First-principles data

| Formula | Symmetry | Case | Method | Remark | Result |
|---|---|---|---|---|---|
| AlN(10-10) with one NH2 on each surface Al atom and one H on each surface N atom | - | C atom (in C9H24HfN3; bonded to 3 H and N; one of 3 alike) of the adsorbed product of the step N-H* + Hf(NEtMe)4 → N-Hf(NEtMe)3* + HNEtMe, coverage 1.08 per nm² | r2SCAN ΔSCF on r2SCAN+rVV10 geometries | not checked against measurements; the product may have lower forms | core-level shift of C 1s, referenced to C bonded to 3 H and N in isolated Hf(NEtMe)4, mean of 4 such atoms -1.55 eV; ΔEIS(C 1s) relative to C bonded to 3 H and N in gaseous Hf(NEtMe)4, averaged over 4 such atoms -0.79 eV; ΔEFS(C 1s) vs. ⟨C(3 H, N)⟩ over 4 atoms in Hf(NEtMe)4(g) -0.76 eV |
| Rh | No. 225 | cleavage along a (111) plane doped with Co at Rh sites, 4.0 Co per nm² or 1 per 4 primitive cells of the plane, neutral cell, cut between atomic planes 2.19 Å apart | r2SCAN meta-GGA | not checked against measurements; r2SCAN probably overstates the clean faces' magnetism | W_sep(with Co) − W_sep(pure) per Co atom for rigid cleavage -0.06 eV; maximum traction under rigid separation 34.0 GPa; relative change in peak traction with respect to the pure crystal -1.6 % |
| amorphous indium gallium zinc oxide with an atomic ratio of In:Ga:Zn = 2:1:1 | - | Zn atom (bonded to 3 O and 1 H; to 4 O without the defect; 1.64 Å from the defect) at an O vacancy holding one H (charge -1; as H on metal; the missing O was bonded to 1 Ga and 2 Zn; nearest metals Zn at 1.6 Å, Ga at 1.6 Å, Zn at 2.6 Å, Zn at 2.7 Å and Zn at 3.4 Å) | LAK on r2SCAN geometries | such values missed their lab check; a learned potential made the glass; it may ionize in a larger cell; metals trap two of the electrons, and in HSE06 such forms are almost never as stable as charge +1 | ⁶⁷Zn quadrupole coupling constant (C_Q) 15.0 MHz |
| amorphous indium gallium zinc oxide with an atomic ratio of In:Ga:Zn = 2:1:3 | - | Zn atom (bonded to 4 O; 3.95 Å from the defect) at an O vacancy holding one H (charge +1; as H on metal; the missing O was bonded to 3 In; nearest metals In at 2.1 Å, In at 2.2 Å, In at 2.6 Å, Ga at 2.7 Å and Ga at 3.2 Å) | HSE06 on r2SCAN geometries | such values missed their lab check; a learned potential made the glass | ⁶⁷Zn quadrupole coupling constant (C_Q) 12.8 MHz |
| one Co atom adsorbed on two Ni monolayers grown pseudomorphically on Cu(111) | - | - | transition-state theory on PBEsol | not checked against measurements; the added element's arrangement is assumed; only a scale, as the barrier is under 3 kT | Γ_hop per path in the easiest direction at 250 °C 1.7e+11 s⁻¹; Γ_hop per path in the easiest direction at 400 °C 3.3e+11 s⁻¹ |
| Pd2 Si1 | No. 189 | Au diffusion via vacancies, on Pd's site, paired with a vacancy of Pd, rich limits set by the pure elements or spontaneous vacancies, ignoring other compounds | optB86b-vdW on r2SCAN geometries | the same calculation in r2SCAN missed its lab check; diffusion in real samples may be far faster | activation energy for diffusion including vacancy formation in the palladium-rich limit 2.61 eV; activation energy for diffusion including vacancy formation in the silicon-rich limit 1.60 eV |
| the reaction Nb(CH3)* → Nb* + CH3* on Si-terminated NbSi2(10-12) precovered with 9.8 Si per nm² | - | 1.53 nm² cell | RPBE//rev-vdW-DF2 | the surface itself rearranges | barrier height from the adsorbed reactant to the transition state 0.59 eV; reverse activation barrier from the separately adsorbed products 1.29 eV |
| gas-phase abstraction Mo(PhEt)2 + CH3 → Mo(cyclo[C(CHCH3)CHCHCHCHCH])(PhEt) + CH4 | - | PhEt: ethylbenzene | transition-state theory with Eckart tunneling on PBE0-D3(BJ)//ωB97X-D3(BJ) | not checked against measurements | base-10 logarithm of the limiting high-pressure rate constant k∞ in cm³ molecule⁻¹ s⁻¹ at 100 °C -16.3; base-10 logarithm of the limiting high-pressure rate constant k∞ in cm³ molecule⁻¹ s⁻¹ at 200 °C -15.7; base-10 logarithm of the limiting high-pressure rate constant k∞ in cm³ molecule⁻¹ s⁻¹ at 300 °C -15.2; base-10 logarithm of the limiting high-pressure rate constant k∞ in cm³ molecule⁻¹ s⁻¹ at 400 °C -14.8 |